Simulation summary

harmonic transition-state theory on optB88-vdW//rev-vdW-DF2 gives the reaction Me-amd* → CH3NC(CH3)NCH2* + H* on Ru(10-15) precovered with 23.6 B per nm² (1.35 nm² cell, Me-amd: N,N'-dimethylacetamidinate) (remark: the same calculation in rev-vdW-DF2 missed its lab check on clean surfaces' barriers; the surface itself rearranges; the barrier may be far too high, as the path may not begin at the reactant's lowest pose; the search may have missed a lower arrangement of the layer; the barrier may be too low, as DFT didn't follow the whole path) a base-10 logarithm of the per-site reverse rate constant in s⁻¹ at 300 °C and unit coverages of -5.7.